Computed values

r²SCAN predicts that the (1 0 0) facet of tetragonal FeGe2 [I4/mcm] (Ge termination above Fe) has a work function of 4.88 eV.
r²SCAN+rVV10 with HSE06 band edges gives Zn-site vanadium in trigonal Zn2SrSb2 [P-3m1] (at the chemical potential limit most favorable to the defect) (remark: further charges may be stable) a formation energy ΔEf with the Fermi level at the center of the bandgap of 0.64 eV.
r²SCAN gives a neutral missing Sb atom (V_{Sb}) in tolovkite (IrSbS) (Sb-rich regime) an unrelaxed defect formation energy of 5.17 eV and a total magnetic moment change ΔM of 1 Bohr magnetons.
HSE06 predicts that the (110) surface of HgF2 [Fm-3m] (ending in HgF2 over HgF2, from the bulk band edges) has an ionization potential of 8.57 eV.
HSE06 predicts that the (3 1 0) facet of tetragonal Y2MnO8As [I-4m2] (O termination above O, O, YAs and O, from the bulk band edges) has an electron affinity (EA) of 4.98 eV.
r²SCAN predicts that the (1 0 1) facet of orthorhombic CrN [Immm] (N termination above Cr) has a γ_surf of 3.38 J/m2.
HSE06 gives the (10-10) facet of trigonal La2O2Se [P-3m1] (a half-occupied layer of Se termination above LaO, from the bulk band edges) an electron affinity (EA) of 2.48 eV.
r²SCAN+rVV10 with HSE06 band edges gives Se-site I (I_{Se}) in monoclinic SbSe2 [C2/m] (4i position, fractional coordinates 0.35, 0, 0.4) (remark: further charges may be stable) an E(+1/-1) - E_VBM of 1.11 eV and an E_CBM - E(+1/-1) of 0.10 eV.
r²SCAN with HSE06 band edges predicts that Ca-site La (La_{Ca}) in monoclinic MoCaSr2O6 [P2_1/c] (remark: further charges may be stable) has a photoluminescence linewidth at 300 K for recombination of a conduction-band electron with the defect in charge state +2 of 0.69 eV.
r²SCAN+rVV10 gives the (100) surface of C4H5CdN2O4P [P21/c] (ending in H (out of CHN) over CN (out of CHN) and C2H2, from the bulk band edges) an ionization potential of 5.99 eV.
r²SCAN predicts that a dilute Cu solute in cubic AlTi3C [Pm-3m] (remark: it replaces Al; with a chemical potential of -0.95 eV for the replaced atom) has a heat of solution ΔH_sol from the pure element of 0.01 eV.
r²SCAN with HSE06 band edges gives H at an interstitial site (H_{i}) in monoclinic In2HgCu2S5 [Cm] (at the chemical potential limit most favorable to the defect) a formation energy ΔEf with the Fermi level at the center of the bandgap of 1.08 eV.